First-principles data

r2SCAN+D3(BJ) run on Hf3STe3Se2 (P1) finished: energy relative to the composition-weighted average of Hf3SSe5 and Hf3STe5 in their R3 forms = 6.442 meV atom⁻¹
rVV10 run on Hf3STe2Se3 (P1) finished: energy relative to the composition-weighted average of Hf3SSe5 and Hf3STe5 in their R3 forms = 6.797 meV atom⁻¹
r2SCAN+D3(BJ)+SOC run on Hf3STe4Se (P1) (remark: doubtful: it includes the strain energy of another functional's geometry) finished: energy relative to the composition-weighted average of Hf3SSe5 and Hf3STe5 in their R3 forms = 4.496 meV atom⁻¹